First-principles data

ωB97M-V/SMD//B3LYP-D4 run on first transition state in the aqueous oxidation of the Si-H bond of Si(SiH3)2(OH)-H (a cluster model of silicon) by H2O2 with NH3, 3 further explicit waters, etchant at 1 mol/L, its parts already together, multistep oxidation; at this point: Si-O forms and H transfer finished: Wiberg bond index (WBI) for the Si-H bond to the departing group = 0.90, charge of the central Si in Knizia's intrinsic atomic orbital scheme = 0.69 e, IAO-derived partial atomic charge on the H being displaced = -0.17 e, WBI(Si–O, forming) = 0.10